* tetragonal Sc-Pt-Ni compound Sc3PtNi2 in No. 123, (110) slab, film thickness 9.0 Å: MACE-MPA-0 (machine-learned potential) surface energy σ 1.07 J/m²
* trigonal V4Au2CN in No. 164, (10-10) slab, film thickness 12.6 Å: PET-OMat-S (machine-learned potential) surface energy σ 2.18 J/m²